Task: estimate the DFT-HSE06 result for Pb4SnSe5(1 0 0) [C2/m, no. 12] (film thickness 6.2 Å).
Answer: computed energy band gap 0.84 eV